Computed values

bare (110)-oriented molybdenum surface, N atom (in C10H24N3W; bonded to C and W, and to Mo of the surface) of reacted W(NtBu)2(NMe2)2 (split into C10H24N3W (on Mo) and C2H6N (on Mo)), coverage 0.65 per nm² / r²SCAN ΔSCF on r²SCAN+rVV10 geometries (remark: not checked against measurements; other products may be lower) / core-level N 1s binding-energy shift (relative to N bonded to C and W in gaseous W(NtBu)2(NMe2)2, after adding the adsorbate-free surface's work function) -0.14 eV / initial-state part of the N 1s shift (relative to N bonded to C and W in gaseous W(NtBu)2(NMe2)2, after adding the adsorbate-free surface's work function) 2.09 eV / final-state (screening) part of the N 1s shift (relative to N bonded to C and W in gaseous W(NtBu)2(NMe2)2, after adding the adsorbate-free surface's work function) -2.23 eV
hydroxylated anatase TiO2(001), with 4.7 terminal OH per nm², N atom (in C4H12NSi; bonded to 2 C and Si) of the adsorbed product of the step O-H* + SiH2(NEt2)2 → O-SiH2(NEt2)* + HNEt2, coverage 0.78 per nm² / HSE06 ΔSCF on r²SCAN+rVV10 geometries (remark: not checked against measurements; the real surface's full reconstruction is left out; the product may have lower forms) / core-level N 1s binding-energy shift relative to N bonded to 2 C and Si in gaseous SiH2(NEt2)2 -0.17 eV
h-boron nitride, B antisite on the N site next to an interstitial H atom (B_N–H_i), at the measured lattice, charge +1, atom: N with 3 B at 1.40 to 1.48 Å, 2.2 Å from the defect / r²SCAN ΔSCF (remark: such values missed their lab check) / N 1s core-level binding energy shift from the defect-free crystal 1.34 eV / initial-state term of ΔEB(N 1s) (defective minus perfect crystal) 1.59 eV / final-state term of the N 1s CLS (referenced to the defect-free bulk) -0.25 eV
bare (0001)-oriented cobalt surface, N atom (bonded to H, C and N) of intact adsorbed benzotriazole, coverage 1.19 per nm² / r²SCAN ΔSCF on r²SCAN+rVV10 geometries (remark: not checked against measurements) / core-level N 1s binding-energy shift (relative to N bonded to H, C and N in gaseous benzotriazole, after adding the adsorbate-free surface's work function) -1.49 eV / initial-state part of the N 1s shift (relative to N bonded to H, C and N in gaseous benzotriazole, after adding the adsorbate-free surface's work function) 1.45 eV / final-state (screening) part of the N 1s shift (relative to N bonded to H, C and N in gaseous benzotriazole, after adding the adsorbate-free surface's work function) -2.94 eV
bare (111)-oriented iridium surface, N atom (bonded to C and Ta, and to Ir of the surface) of intact adsorbed Ta(NtBu)(NEt2)3, coverage 0.63 per nm² / RPBE ΔSCF on r²SCAN+rVV10 geometries (remark: not checked against measurements) / core-level N 1s binding-energy shift (relative to N bonded to C and Ta in gaseous Ta(NtBu)(NEt2)3, after adding the adsorbate-free surface's work function) 0.79 eV
HfZrO4 (Pc), N on O's site next to Y on Hf's site, polar orthorhombic phase, Hf and Zr in alternate (001) planes, charge 0, on the O site with 2 Zr at 2.04 to 2.16 Å and 1 Hf at 2.13 Å, atom: N with 1 O at 1.54 Å, 2 Zr at 2.14 to 2.15 Å, 1 Y at 2.40 Å and 1 Hf at 2.84 Å, part of the defect / PBEsol ΔSCF on r²SCAN geometries (remark: such values missed their lab check) / N 1s binding energy minus that of nitrogen substituting for oxygen in charge state -1 2.28 eV
Si3N4/Al0.25Ga0.75N (polar faces), N atom (bonded to 1 H at 1.02 Å, 1 Si at 1.71 Å and 1 Ga at 1.89 Å; 3.9 Å from the defect's centre; 1.2 Å into the amorphous Si3N4 from the interface at the metal face (0001) of Al0.25Ga0.75N) at interstitial H (charge -1; 0.9 Å into the amorphous Si3N4 from the interface at the metal face (0001) of Al0.25Ga0.75N) in a stack / HSE06 ΔSCF (remark: atoms' shifts narrowly missed their lab check; one small model of the interface; a bond of the stack has broken) / N 1s core-level shift (CLS) referenced to the same atom in the defect-free cell -2.95 eV
Si4O5N2/Si(001) stack, N atom (bonded to 3 Si at 1.70 to 1.77 Å; 2.5 Å from the defect's centre; 0.4 Å into the amorphous Si4O5N2 from the interface) at an O vacancy with added NH (charge 0; 0.2 Å into the amorphous Si4O5N2 from the interface) in a stack / r²SCAN ΔSCF on HSE06 geometries (remark: atoms' shifts narrowly missed their lab check; one small model of the interface) / N 1s core-level shift (CLS) referenced to the same atom in the defect-free cell 0.20 eV